Calculated properties

Within r2SCAN molecular dynamics, the recoil ejection of O from the surface of hydroxylated monoclinic HfO2(-111) with 2.3 singly coordinated and 2.3 bridging OH groups per nm² (T = 0 K, cell area A = 1.31 nm², E_recoil = 10.97 eV, outward and ⊥ surface, O bound to 3 substrate Hf atoms, height −1.75 Å relative to the topmost atom, single trajectory) is found to have a mag. moment on the O (atomic spheres, 54.88 fs) of 1.24 μB and a mag. moment on the O (atomic spheres, 66.88 fs) of 1.29 μB.